Relaxed structures from a DFT study of a Si vacancy near the interface of HfSiO4 on Si(001)

They can include metastable forms and reference structures, such as a clean host or a free molecule. Learned potentials proposed many of the starting structures, and made any amorphous part.

A periodic cell (H8Hf38O176Si245, charge -1, net moment 1 μB), relaxed in HSE06:
467
Lattice="10.8885 10.8885 0 -10.8885 10.8885 0 -1.2979 0.0441 32.6726" pbc="T T T"
O 1.205 3.936 0.116
O 3.615 6.825 0.099
O 1.205 14.831 0.111
O 3.603 17.729 0.107
O -1.619 12.321 0.179
O 9.258 12.333 0.182
Si 4.841 5.773 0.431
Si 5.633 10.255 0.444
Si 4.828 16.675 0.448
Si 0.261 5.231 0.475
Si -5.25 10.263 0.512
Si 0.255 16.118 0.491
Si 7.439 8.67 0.639
Si -2.761 13.395 0.647
Si 8.118 13.408 0.649
Si 2.562 7.931 0.725
Si -3.449 8.674 0.673
Si -0.519 11.238 0.726
Si 10.357 11.248 0.725
Si 2.549 18.827 0.749
Si 2.291 2.887 0.772
Si 2.29 13.782 0.774
Si -1.55 4.197 1.75
Si -4.431 6.883 1.812
Si 6.465 6.88 1.792
Si -4.378 12.145 1.797
Si 6.495 12.138 1.769
Si -1.549 15.077 1.755
Si 3.864 4.158 1.909
Si -7.039 9.531 1.892
Si 3.858 9.534 1.859
Si -1.686 9.586 1.922
Si 9.194 9.583 1.904
Si 3.856 15.053 1.92
Si 1.056 1.42 2.072
Si 1.12 6.738 2.069
Si 1.06 12.311 2.074
Si 1.116 17.621 2.087
Si -2.987 5.504 3.109
Si -2.986 16.394 3.104
Si -0.309 8.185 3.244
Si 2.495 10.892 3.249
Si -5.677 13.59 3.171
Si 5.21 13.584 3.162
Si -0.319 19.077 3.24
Si -0.295 2.862 3.305
Si -5.752 8.155 3.308
Si 5.144 8.158 3.283
Si -8.407 10.895 3.261
Si -3.014 10.934 3.313
Si 7.865 10.931 3.291
Si -0.293 13.749 3.312
Si 2.527 5.439 3.389
Si 2.522 16.327 3.407
Si -4.307 14.992 4.511
Si 6.581 14.983 4.508
Si -1.677 6.83 4.582
Si -4.374 9.544 4.637
Si 1.105 9.537 4.584
Si 6.518 9.541 4.624
Si -7.062 12.289 4.592
Si -1.645 12.332 4.626
Si 3.833 12.285 4.593
Si 9.239 12.326 4.611
Si -1.682 17.722 4.58
Si 1.092 20.424 4.589
Si 1.103 4.115 4.692
Si 3.844 6.838 4.7
Si 1.097 15.005 4.704
Si 3.836 17.724 4.721
Si -0.26 0.047 5.931
Si -0.251 10.936 5.93
Si 2.465 2.727 5.994
Si -2.993 2.779 5.965
Si -5.652 5.435 5.955
Si -0.287 5.5 5.971
Si -3.005 8.183 5.978
Si 2.451 8.209 5.994
Si 7.884 8.187 5.98
Si -5.726 10.929 5.975
Si 5.178 10.921 5.973
Si 2.466 13.613 5.994
Si -2.993 13.68 5.972
Si -5.65 16.334 5.953
Si -0.295 16.399 5.977
Si 2.436 19.1 6.004
Si -1.626 4.121 7.335
Si 1.084 6.847 7.324
Si -1.615 9.569 7.285
Si 3.816 9.573 7.346
Si -9.794 12.258 7.342
Si -4.353 12.3 7.309
Si 1.095 12.264 7.345
Si 6.554 12.284 7.317
Si -7.043 14.999 7.307
Si -1.632 15.027 7.346
Si 3.842 14.995 7.312
Si 1.068 17.746 7.34
Si -1.615 20.457 7.297
Si -4.339 6.81 7.35
Si -7.086 9.578 7.351
Si -4.337 17.705 7.355
Si -2.984 10.924 8.643
Si -0.262 2.751 8.693
Si -2.976 5.461 8.713
Si 2.475 5.484 8.653
Si -5.72 8.191 8.69
Si -0.266 8.214 8.659
Si 5.181 8.197 8.7
Si -8.439 10.924 8.727
Si 2.458 10.921 8.712
Si 7.931 10.924 8.675
Si 5.193 13.635 8.667
Si -5.695 13.657 8.678
Si -0.266 13.652 8.692
Si -2.976 16.37 8.734
Si 2.462 16.374 8.651
Si -0.27 19.118 8.693
Si -4.354 4.087 10.048
Si 1.126 4.127 10.016
Si -7.099 6.838 10.049
Si -1.609 6.856 10.021
Si 1.092 9.54 10.037
Si -4.329 9.563 10.019
Si 6.57 9.568 10.041
Si -7.045 12.308 10.032
Si -1.656 12.284 10.026
Si 3.84 12.3 10.032
Si 1.122 15.025 10.029
Si -1.608 1.381 10.073
Si 3.807 6.834 10.056
Si -9.796 9.553 10.083
Si -4.357 15.001 10.074
Si -1.614 17.762 10.059
Si -0.294 10.9 11.346
Si -3.013 2.715 11.421
Si -5.733 5.454 11.375
Si -0.232 5.503 11.357
Si -2.985 8.182 11.384
Si 2.443 8.193 11.422
Si -5.686 10.939 11.371
Si 5.205 10.942 11.382
Si -3.02 13.614 11.429
Si -8.371 13.697 11.381
Si 2.504 13.677 11.382
Si -5.701 16.389 11.432
Si -0.227 16.408 11.383
Si -2.966 19.113 11.435
Si -8.439 8.198 11.452
Si -11.116 10.928 11.46
Si 1.111 12.267 12.612
Si -1.617 4.137 12.652
Si -4.37 6.805 12.703
Si -7.006 9.576 12.732
Si -1.64 9.554 12.739
Si 3.853 9.576 12.713
Si -9.647 12.297 12.731
Si -1.617 15.033 12.665
Si 1.081 6.834 12.8
Si -4.391 12.254 12.832
Si 6.504 12.263 12.841
Si -7.05 15.036 12.816
Si 3.838 15.021 12.812
Si 1.091 17.731 12.84
Si -4.337 17.753 12.79
Si -1.618 20.466 12.827
Si -0.202 2.786 13.92
Si -0.233 13.631 13.908
Si -3.029 5.414 14.028
Si 2.455 10.942 13.992
Si -5.682 8.194 14.079
Si -0.329 8.186 14.136
Si 5.197 8.277 14.141
Si -3.046 10.816 14.145
Si -8.246 10.98 14.146
Si -2.945 16.355 14.081
Si 2.499 5.535 14.183
Si 7.865 10.891 14.208
Si -5.715 13.675 14.224
Si 5.16 13.65 14.23
Si 2.494 16.386 14.192
Si -0.258 19.129 14.212
Si -1.61 12.287 15.218
Si -1.574 1.498 15.274
Si 0.983 4.202 15.366
Si -1.869 6.901 15.408
Si 1.153 9.561 15.36
Si -9.669 9.672 15.409
Si 1.075 14.919 15.36
Si -7.04 6.935 15.513
Si 3.677 12.286 15.492
Si -4.28 15.011 15.508
Si -1.683 17.743 15.523
Si -4.293 4.106 15.56
Si 3.887 6.911 15.55
Si -4.342 9.414 15.57
Si 6.541 9.52 15.687
Si -7.117 12.47 15.71
Si -0.149 11.074 16.533
Si -0.575 5.404 16.57
Si -10.991 11.186 16.588
Si -0.485 16.058 16.627
Si -5.309 5.895 16.687
Si -8.967 13.48 16.737
Si -2.638 13.77 16.692
Si -5.218 16.801 16.696
Si -2.537 3.008 16.779
Si 2.725 8.548 16.818
Si 4.89 10.805 16.822
Si 1.994 13.336 16.85
Si -3.625 7.563 16.917
Si -8.22 8.525 16.854
Si -3.513 18.475 16.895
O -1.624 14.984 17.064
O -1.543 4.251 17.22
O -6.342 12.275 17.23
O 0.872 12.167 17.25
O -10.055 12.371 17.348
O 3.824 9.669 17.513
H -0.9 10.338 17.581
H -0.859 21.333 17.624
O 0.266 6.254 17.659
O 1.565 18.646 17.727
O -7.308 9.434 17.831
O 0.249 16.463 17.974
O -2.669 2.079 18.084
H -5.692 5.496 18.062
O 5.329 11.718 18.115
O -2.781 12.939 18.054
H -5.602 16.423 18.079
O -8.247 13.829 18.226
O 2.052 8.231 18.274
O 2.314 13.845 18.349
O -3.293 7.551 18.514
O -3.248 18.522 18.512
Si -6.967 12.799 18.634
Hf 0.589 17.916 19.219
Hf 0.496 7.249 19.302
O -7.874 11.707 19.457
O 3.123 11.576 19.631
Si 4.761 11.908 19.613
O -6.025 13.598 19.687
O -1.06 8.632 19.759
O -11.171 11.349 19.849
O -0.267 11.422 19.794
O -0.874 19.423 19.765
Hf -2.081 1.714 19.945
Hf 3.126 9.474 19.885
Hf -7.319 9.577 19.857
Hf -2 12.702 19.86
O -1.139 5.912 19.978
O -6.834 7.685 20.009
O -9.419 9.299 20.027
Hf 1.5 13.045 20.007
O -0.132 3.286 20.103
O -3.105 11.151 20.079
Hf -9.508 12.86 20.142
O -1.184 16.799 20.076
O 4.191 5.174 20.183
O 4.067 7.807 20.161
O 5.071 13.35 20.235
O -0.18 14.176 20.169
O 1.195 9.263 20.294
O 7.433 11.325 20.291
O 4.328 15.934 20.262
O 1.903 17.077 20.332
O 1.823 6.354 20.37
Hf -2.718 7.312 20.412
O -5.573 10.369 20.372
Hf -2.606 18.275 20.369
Si -0.017 20.682 20.405
O -2.568 3.619 20.455
Si -0.294 9.917 20.462
O 5.156 10.554 20.476
O -2.621 14.544 20.45
Si -1.196 4.416 20.69
Si 3.466 17.255 20.713
Si 3.392 6.45 20.766
Si -6.716 14.584 20.826
Si -1.243 15.308 20.754
O -8.233 14.075 20.998
Si 4.239 14.524 21.027
Si -4.155 10.468 21.105
O 2.696 14.082 21.117
O -3.449 8.973 21.328
O 7.623 9.065 21.315
Si 6.58 10.388 21.443
O -3.853 17.194 21.628
O -3.885 6.221 21.691
O -9.495 11.86 21.931
O 1.332 11.883 21.904
O 3.094 9.791 22.049
O -0.688 9.965 22.02
O -0.382 20.713 21.984
O -1.558 1.579 22.089
O -7.744 9.747 22.124
O -1.61 12.588 22.085
O -0.932 4.758 22.256
O -7.32 6.541 22.296
O 3.539 6.578 22.346
O -1.652 7.371 22.326
O -5.966 14.731 22.288
O -0.996 15.626 22.331
O -4.025 11.48 22.4
O -1.627 18.281 22.425
O 4.905 14.737 22.522
O 5.695 9.259 22.581
Si 2.599 11.209 22.723
O 6.889 11.458 22.664
Si -8.216 11.143 22.771
O -5.309 9.102 22.936
O -7.1 12.248 22.95
O 3.783 12.239 22.939
Si -2.962 12.538 23.041
Si 8.026 12.526 23.12
Si -1.261 6.055 23.193
Hf -3.719 7.993 23.248
Hf -4.389 15.968 23.22
Hf -3.589 18.917 23.195
Hf 4.077 8.222 23.309
Hf -11.087 11.187 23.299
Hf -0.262 11.311 23.297
O -3.696 13.955 23.323
Si -1.295 16.926 23.261
O -3.514 3.074 23.387
Hf -4.33 5.004 23.353
Hf -6.866 8.074 23.433
O 5.68 6.975 23.841
O -5.22 6.786 23.982
O 2.043 8.021 24.029
O -2.729 16.768 24.043
O 1.91 18.844 24.048
O -2.634 5.848 24.055
O 0.024 6.205 24.14
O -9.099 10.895 24.129
O 1.781 10.918 24.101
Hf -6.229 13.581 24.079
Hf 4.529 13.557 24.22
O -2.125 11.818 24.284
O 8.905 11.823 24.335
O -0.07 17.008 24.289
O -3.061 9.028 24.739
O 7.763 9.124 24.708
Si 1.303 6.833 24.869
O -0.295 10.053 24.939
O -5.148 12.214 24.948
Si 1.241 17.663 24.942
O -0.295 20.827 24.94
O 5.605 12.17 25.052
O -5.265 15.327 25.09
O 2.404 5.689 25.212
O 3.938 9.218 25.165
O -7.782 14.055 25.24
O 5.617 15.18 25.204
O 2.388 16.543 25.232
O -7.101 9.093 25.298
O 2.966 13.999 25.345
Hf -9.243 9.382 25.731
Hf 1.68 9.451 25.711
Hf -2.093 10.288 25.788
Hf 8.818 10.297 25.808
Si 2.56 4.383 26.154
O 0.905 7.694 26.18
Si 2.499 15.27 26.227
O 0.916 18.513 26.282
Si -5.01 11.998 26.518
Si 5.876 11.963 26.605
Si 4.48 9.256 26.694
Si -6.456 9.302 26.773
O 1.117 4.206 26.903
O -3.524 11.486 26.937
O 7.421 11.558 26.92
O -1.084 1.155 26.964
O -5.985 10.82 26.965
O -1.129 12.065 26.964
O 1.049 15.159 26.962
O 5.581 8.127 27.064
O 5.057 10.692 27.118
Hf -5.173 15.338 27.122
Hf -5.192 4.389 27.229
O -5.269 8.272 27.156
O -9.747 10.587 27.22
O 1.139 10.647 27.205
O -5.227 13.414 27.235
O -1.923 9.191 27.439
O 5.61 13.349 27.354
O -7.275 15.505 27.402
O -1.928 20.058 27.431
O 3.108 9.12 27.52
O 3.573 15.485 27.456
O -3.273 4.695 27.744
O -7.746 9.119 27.702
O -3.272 15.634 27.713
Si -10.71 11.639 27.834
Si 0.145 11.67 27.823
O -9.764 12.863 28.396
O 1.077 12.899 28.411
O -5.741 6.159 28.639
Si 5.76 7.636 28.623
Hf 0.607 4.073 28.741
Si -5.126 7.667 28.676
Hf -2.539 11.944 28.676
Hf 8.385 11.985 28.68
O -5.702 17.006 28.652
Hf 0.564 14.981 28.799
O -1.318 3.198 28.87
Si -2.439 8.875 28.923
O -1.351 14.107 28.873
Si -2.445 19.783 28.924
Si -2.239 4.586 28.979
O -0.918 5.593 29.046
O -3.531 7.669 29.017
Si -2.27 15.493 28.971
O -3.548 18.585 29.001
O -7.35 11.703 29.126
O 3.492 11.727 29.057
O -0.948 16.501 29.081
O -11.508 11.188 29.203
O -0.635 11.189 29.195
O -3.075 10.24 29.506
O 7.818 10.272 29.48
O 1.612 5.693 29.619
O 4.854 8.541 29.583
Si -8.593 12.555 29.586
Si 2.267 12.574 29.574
O -5.665 14.655 29.573
O 5.256 14.719 29.573
Hf 3.686 5.015 29.689
O -5.995 8.535 29.706
Hf 3.319 9.777 29.669
Hf 3.66 15.93 29.709
O 1.593 16.595 29.67
O -1.107 8.486 29.837
Hf -7.56 9.754 29.757
O -3.728 12.948 29.8
O 7.176 12.974 29.804
O 1.587 8.774 29.922
O -8.502 14.175 29.87
O 2.382 14.185 29.887
O -1.124 19.392 29.851
O -9.311 8.754 29.995
O -3.148 4.553 30.331
O -3.197 15.438 30.308
Si -4.329 3.413 30.443
Hf 0.175 6.996 30.387
Si -4.352 14.275 30.434
Hf 0.154 17.901 30.422
O -9.336 11.535 30.616
O 1.546 11.544 30.607
Hf 0.16 10.086 30.742
Hf -10.732 10.091 30.763
O 3.961 5.381 31.583
O -7.048 10.281 31.648
O 3.845 10.264 31.57
O 3.952 16.277 31.602
O -0.925 6.083 31.733
O -0.954 16.981 31.758
H 6.577 8.316 31.947
H -4.321 8.332 31.974
O -4.748 14.078 31.982
O 6.138 14.1 31.981
O 0.418 8.412 32.056
O -11.933 10.8 32.085
O -1.028 10.773 32.093
O 0.374 19.314 32.103
H -9.211 13.119 32.339
H 1.684 13.128 32.344

A periodic cell (H8Hf38O176Si245, charge -2), relaxed in HSE06:
467
Lattice="10.8885 10.8885 0 -10.8885 10.8885 0 -1.2979 0.0441 32.6726" pbc="T T T"
O 1.211 3.934 0.112
O 3.618 6.823 0.095
O 1.211 14.83 0.11
O 3.607 17.729 0.103
O -1.615 12.317 0.177
O 9.264 12.33 0.179
Si 4.845 5.771 0.431
Si 5.636 10.253 0.441
Si 4.831 16.674 0.446
Si 0.265 5.228 0.474
Si -5.245 10.26 0.513
Si 0.26 16.116 0.491
Si 7.442 8.668 0.638
Si -2.756 13.393 0.647
Si 8.123 13.405 0.648
Si 2.565 7.929 0.723
Si -3.444 8.671 0.674
Si -0.516 11.234 0.725
Si 10.363 11.246 0.724
Si 2.552 18.826 0.747
Si 2.296 2.885 0.772
Si 2.294 13.781 0.775
Si -1.545 4.193 1.75
Si -4.428 6.879 1.812
Si 6.469 6.878 1.792
Si -4.373 12.142 1.799
Si 6.5 12.135 1.767
Si -1.545 15.074 1.755
Si 3.869 4.155 1.909
Si -7.035 9.528 1.892
Si 3.862 9.531 1.856
Si -1.682 9.583 1.924
Si 9.199 9.58 1.902
Si 3.861 15.051 1.919
Si 1.061 1.418 2.072
Si 1.124 6.735 2.068
Si 1.064 12.308 2.072
Si 1.121 17.619 2.087
Si -2.982 5.501 3.11
Si -2.981 16.392 3.105
Si -0.304 8.182 3.245
Si 2.499 10.89 3.248
Si -5.672 13.588 3.172
Si 5.215 13.582 3.162
Si -0.314 19.074 3.241
Si -0.29 2.858 3.306
Si -5.747 8.153 3.309
Si 5.148 8.156 3.283
Si -8.402 10.893 3.261
Si -3.008 10.931 3.316
Si 7.87 10.928 3.29
Si -0.288 13.745 3.312
Si 2.531 5.436 3.389
Si 2.528 16.325 3.408
Si -4.301 14.989 4.512
Si 6.586 14.979 4.51
Si -1.672 6.827 4.583
Si -4.368 9.541 4.639
Si 1.11 9.534 4.585
Si 6.523 9.538 4.625
Si -7.057 12.286 4.594
Si -1.638 12.329 4.628
Si 3.838 12.282 4.593
Si 9.243 12.322 4.612
Si -1.677 17.719 4.582
Si 1.097 20.421 4.59
Si 1.108 4.112 4.693
Si 3.848 6.835 4.701
Si 1.104 15.002 4.705
Si 3.842 17.721 4.723
Si -0.255 0.043 5.932
Si -0.244 10.932 5.933
Si 2.47 2.724 5.996
Si -2.987 2.776 5.967
Si -5.645 5.432 5.958
Si -0.282 5.497 5.973
Si -2.999 8.179 5.981
Si 2.456 8.206 5.996
Si 7.888 8.184 5.981
Si -5.72 10.926 5.978
Si 5.183 10.918 5.975
Si 2.473 13.609 5.996
Si -2.987 13.677 5.974
Si -5.644 16.331 5.955
Si -0.289 16.396 5.979
Si 2.442 19.098 6.006
Si -1.62 4.117 7.338
Si 1.09 6.844 7.327
Si -1.609 9.565 7.289
Si 3.823 9.568 7.349
Si -9.788 12.254 7.344
Si -4.345 12.296 7.313
Si 1.103 12.259 7.348
Si 6.558 12.283 7.32
Si -7.036 14.995 7.309
Si -1.624 15.022 7.349
Si 3.849 14.991 7.315
Si 1.075 17.742 7.342
Si -1.61 20.454 7.299
Si -4.333 6.807 7.354
Si -7.079 9.573 7.355
Si -4.331 17.701 7.358
Si -2.977 10.919 8.648
Si -0.256 2.747 8.696
Si -2.968 5.458 8.717
Si 2.482 5.48 8.655
Si -5.711 8.188 8.695
Si -0.26 8.21 8.665
Si 5.186 8.191 8.706
Si -8.433 10.921 8.73
Si 2.466 10.915 8.716
Si 7.936 10.923 8.677
Si -0.258 13.646 8.695
Si 5.201 13.636 8.675
Si -5.689 13.652 8.681
Si -2.971 16.365 8.737
Si 2.471 16.372 8.654
Si -0.265 19.115 8.694
Si 1.135 4.121 10.019
Si -1.605 6.853 10.028
Si 1.099 9.537 10.043
Si -4.32 9.558 10.027
Si 6.576 9.566 10.043
Si -7.035 12.3 10.036
Si -1.646 12.277 10.03
Si 3.847 12.298 10.037
Si 1.129 15.021 10.03
Si -1.604 1.38 10.076
Si -4.348 4.091 10.059
Si -7.09 6.834 10.054
Si 3.815 6.824 10.064
Si -9.791 9.548 10.084
Si -4.347 14.993 10.078
Si -1.609 17.757 10.06
Si -3.003 2.718 11.429
Si -5.716 5.468 11.392
Si -0.223 5.498 11.358
Si -2.974 8.178 11.394
Si 2.45 8.184 11.426
Si -5.679 10.933 11.379
Si -0.29 10.889 11.356
Si 5.214 10.942 11.387
Si -3.016 13.6 11.432
Si -8.364 13.688 11.385
Si 2.512 13.678 11.387
Si -5.697 16.371 11.441
Si -0.222 16.402 11.386
Si -2.963 19.109 11.436
Si -8.429 8.198 11.453
Si -11.111 10.925 11.459
Si 1.113 12.267 12.612
Si -1.606 4.139 12.664
Si -4.371 6.831 12.735
Si -6.989 9.555 12.738
Si 3.859 9.572 12.712
Si -9.637 12.284 12.732
Si -1.612 15.023 12.663
Si 1.09 6.824 12.807
Si -1.642 9.558 12.755
Si -4.359 12.224 12.843
Si 6.512 12.267 12.848
Si -7.033 15.007 12.833
Si 3.848 15.025 12.814
Si -4.333 17.745 12.789
Si 1.099 17.727 12.836
Si -1.614 20.462 12.825
Si -0.187 2.779 13.92
Si -0.24 13.617 13.917
Si -3.008 5.434 14.036
Si 2.462 10.942 13.989
Si -0.328 8.172 14.134
Si -5.628 8.253 14.131
Si 5.199 8.27 14.14
Si -8.221 10.974 14.138
Si -2.943 16.345 14.078
Si 2.507 5.515 14.183
Si -3.094 10.737 14.184
Si 7.874 10.89 14.211
Si -5.704 13.624 14.235
Si 5.173 13.662 14.237
Si 2.507 16.392 14.193
Si -0.252 19.125 14.207
Si -1.635 12.249 15.194
Si -1.563 1.498 15.279
Si 1.155 9.558 15.35
Si 1.081 14.92 15.349
Si 1.011 4.171 15.381
Si -1.87 6.921 15.443
Si -9.658 9.671 15.39
Si -7.021 6.949 15.499
Si 3.889 6.902 15.548
Si 3.683 12.289 15.488
Si -4.28 14.994 15.497
Si -1.678 17.736 15.519
Si -4.283 4.133 15.562
Si 6.544 9.516 15.685
Si -4.599 9.673 15.714
Si -7.032 12.364 15.749
Si -0.151 11.073 16.519
Si -0.561 5.398 16.564
Si -10.973 11.18 16.583
Si -0.48 16.05 16.62
Si -5.276 5.947 16.677
Si -8.905 13.429 16.733
Si -2.632 13.752 16.67
Si -5.214 16.788 16.688
Si -2.535 3.016 16.772
Si -8.225 8.519 16.841
Si 2.725 8.547 16.809
Si 4.89 10.804 16.819
Si 1.992 13.337 16.84
Si -3.667 7.71 16.858
Si -3.513 18.466 16.887
O -1.615 14.966 17.037
O -1.524 4.241 17.221
O 0.872 12.166 17.242
O -6.292 12.28 17.302
O -10.031 12.353 17.354
O 3.823 9.669 17.516
H -0.879 10.328 17.576
H -0.839 21.321 17.616
O 0.292 6.232 17.664
O 1.546 18.641 17.706
O -7.347 9.431 17.85
O 0.234 16.451 17.982
O -2.676 2.082 18.078
H -5.65 5.539 18.054
O 5.325 11.72 18.113
O -2.774 12.948 18.052
H -5.597 16.417 18.073
O 2.052 8.235 18.271
O -8.243 13.814 18.251
O 2.306 13.848 18.343
O -3.326 7.612 18.482
O -3.254 18.518 18.508
Si -6.952 12.8 18.677
Hf 0.582 17.921 19.204
Hf 0.485 7.253 19.288
O -7.871 11.712 19.497
O 3.116 11.583 19.629
Si 4.754 11.915 19.607
O -1.068 8.643 19.745
O -6.029 13.609 19.74
O -11.176 11.359 19.846
O -0.276 11.436 19.792
O -0.884 19.43 19.762
Hf -2.087 1.726 19.933
Hf 3.114 9.479 19.862
Hf -7.329 9.584 19.856
Hf -2.01 12.716 19.853
O -1.166 5.926 19.951
O -6.831 7.696 20.033
O -9.429 9.299 20.029
Hf 1.489 13.05 19.993
O -0.153 3.297 20.085
O -3.115 11.17 20.082
Hf -9.516 12.878 20.117
O -1.193 16.807 20.08
O 4.169 5.187 20.194
O 4.053 7.819 20.18
O 5.062 13.357 20.229
O -0.188 14.186 20.171
O 1.186 9.279 20.283
O 7.431 11.331 20.288
O 4.317 15.943 20.262
O 1.897 17.091 20.326
O -2.587 3.629 20.449
O 1.801 6.373 20.382
Hf -2.746 7.339 20.354
O -5.583 10.384 20.369
Hf -2.611 18.284 20.361
Si -0.024 20.691 20.398
Si -0.304 9.928 20.451
O 5.151 10.563 20.474
O -2.63 14.555 20.457
Si -1.215 4.431 20.667
Si 3.458 17.263 20.717
Si 3.37 6.463 20.776
Si -6.743 14.602 20.849
Si -1.251 15.316 20.756
O -8.263 14.097 21.01
Si 4.227 14.53 21.018
Si -4.167 10.48 21.1
O 2.685 14.085 21.109
O -3.457 8.986 21.311
O 7.613 9.071 21.311
Si 6.574 10.398 21.436
O -3.861 17.203 21.631
O -3.898 6.235 21.669
O -9.503 11.873 21.922
O 1.321 11.894 21.903
O 3.085 9.802 22.045
O -0.695 9.976 22.011
O -0.393 20.725 21.979
O -1.564 1.594 22.086
O -7.752 9.758 22.132
O -1.619 12.601 22.094
O -0.937 4.776 22.23
O -7.336 6.54 22.303
O -1.665 7.388 22.304
O -5.991 14.758 22.309
O -1.003 15.634 22.333
O 3.52 6.585 22.357
O -4.034 11.482 22.403
O -1.637 18.29 22.43
O 4.896 14.742 22.513
O 5.689 9.269 22.579
Si 2.59 11.219 22.718
O 6.883 11.467 22.659
Si -8.225 11.161 22.762
O -5.311 9.108 22.923
O 3.774 12.247 22.94
O -7.106 12.263 22.948
Si -2.976 12.542 23.043
Si 8.017 12.538 23.113
Si -1.269 6.073 23.165
Hf -3.716 7.997 23.221
Hf -4.402 15.984 23.219
Hf -3.599 18.927 23.189
Hf -4.338 5.021 23.321
Hf 4.064 8.238 23.297
Hf -11.094 11.206 23.283
Hf -0.273 11.321 23.288
O -3.726 13.953 23.327
Si -1.305 16.933 23.263
O -3.528 3.083 23.382
Hf -6.871 8.086 23.419
O 5.67 6.985 23.837
O -2.641 5.858 24.031
O -5.222 6.792 23.966
O 2.033 8.031 24.025
O -2.737 16.769 24.046
O 1.899 18.852 24.039
O 0.015 6.218 24.12
O -9.106 10.914 24.123
O 1.773 10.926 24.098
Hf -6.22 13.584 24.08
Hf 4.534 13.566 24.211
O -2.138 11.821 24.287
O 8.896 11.835 24.331
O -0.078 17.014 24.29
O -3.061 9.024 24.726
O 7.755 9.13 24.708
Si 1.291 6.839 24.859
O -0.302 10.058 24.934
O -5.15 12.204 24.948
Si 1.234 17.672 24.937
O -0.301 20.839 24.927
O 5.605 12.175 25.048
O -5.265 15.337 25.099
O 2.39 5.694 25.208
O 3.93 9.224 25.161
O -7.776 14.062 25.243
O 5.614 15.19 25.197
O 2.382 16.553 25.231
O -7.111 9.089 25.297
O 2.969 14.009 25.336
Hf -9.256 9.393 25.708
Hf 1.669 9.457 25.699
Hf -2.103 10.284 25.777
Hf 8.814 10.309 25.796
Si 2.559 4.39 26.151
O 0.893 7.699 26.171
Si 2.499 15.277 26.22
O 0.908 18.526 26.273
Si -5.015 11.993 26.517
Si 5.873 11.968 26.6
Si 4.475 9.259 26.688
Si -6.465 9.299 26.772
O 1.118 4.206 26.903
O -3.53 11.479 26.938
O 7.42 11.568 26.917
O -1.081 1.16 26.961
O -5.994 10.819 26.963
O -1.133 12.067 26.963
O 1.051 15.16 26.958
O 5.574 8.126 27.057
O 5.058 10.693 27.112
Hf -5.175 15.337 27.122
Hf -5.192 4.394 27.214
O -5.27 8.274 27.152
O -9.74 10.596 27.207
O 1.139 10.652 27.198
O -5.233 13.411 27.232
O 5.603 13.354 27.349
O -1.926 9.192 27.433
O -7.278 15.516 27.402
O -1.925 20.073 27.424
O 3.106 9.122 27.52
O 3.573 15.491 27.451
O -3.272 4.695 27.737
O -7.744 9.113 27.713
O -3.271 15.629 27.712
Si -10.707 11.641 27.828
Si 0.143 11.671 27.818
O -9.762 12.864 28.396
O 1.074 12.899 28.408
O -5.739 6.159 28.634
Si 5.762 7.639 28.615
Hf 0.608 4.073 28.74
Si -5.124 7.668 28.671
Hf -2.54 11.94 28.671
Hf 8.388 11.985 28.675
O -5.697 17.007 28.653
Hf 0.565 14.982 28.795
O -1.318 3.197 28.868
Si -2.438 8.874 28.917
O -1.349 14.106 28.873
Si -2.441 19.787 28.915
Si -2.239 4.586 28.973
O -0.917 5.592 29.042
O -3.529 7.666 29.011
Si -2.269 15.491 28.969
O -3.544 18.59 28.986
O -7.346 11.704 29.129
O 3.49 11.727 29.055
O -0.948 16.5 29.078
O -11.503 11.185 29.197
O -0.634 11.186 29.19
O -3.073 10.237 29.505
O 7.822 10.274 29.48
O 1.613 5.693 29.619
O 4.86 8.544 29.58
Si -8.591 12.555 29.586
Si 2.265 12.575 29.571
O -5.664 14.655 29.572
O 5.254 14.717 29.574
Hf 3.688 5.016 29.686
O -5.989 8.534 29.706
Hf 3.321 9.776 29.664
Hf 3.664 15.93 29.704
O 1.593 16.595 29.667
O -1.106 8.484 29.832
Hf -7.555 9.752 29.756
O -3.726 12.948 29.794
O 7.176 12.973 29.796
O -1.121 19.391 29.844
O 1.589 8.775 29.92
O -8.499 14.175 29.869
O 2.382 14.185 29.882
O -9.308 8.754 29.997
O -3.147 4.552 30.325
O -3.196 15.437 30.307
Si -4.328 3.412 30.44
Hf 0.175 6.995 30.387
Si -4.351 14.273 30.433
Hf 0.155 17.901 30.42
O -9.334 11.535 30.615
O 1.544 11.546 30.606
Hf 0.161 10.086 30.739
Hf -10.729 10.09 30.759
O 3.964 5.381 31.581
O -7.044 10.279 31.648
O 3.847 10.264 31.566
O 3.952 16.278 31.598
O -0.923 6.079 31.731
O -0.951 16.979 31.756
H 6.58 8.314 31.945
H -4.315 8.329 31.976
O -4.745 14.073 31.98
O 6.145 14.096 31.979
O 0.42 8.409 32.053
O -11.929 10.8 32.082
O -1.028 10.768 32.09
O 0.374 19.313 32.101
H -9.203 13.118 32.34
H 1.686 13.126 32.343
